Computed values

| compound | space group | theory | states at the Fermi level [per eV per atom] |
|---|---|---|---|
| lithium manganese indium selenide (LiMnIn4Se8) | R3m, No. 160 | r²SCAN+rVV10 | 0.21 |
| copper manganese tin sulfide (Cu2MnSn3S8) | R-3m, No. 166 | DFT (r2SCAN) | 0.009 |
| SrPd2AsP | I4/mmm, No. 139 | DFT (r2SCAN) | 0.36 |
| Ti-Pt-Zn compound Ti3Pt2Zn | Pmma, No. 51 | DFT (r2SCAN) | 0.40 |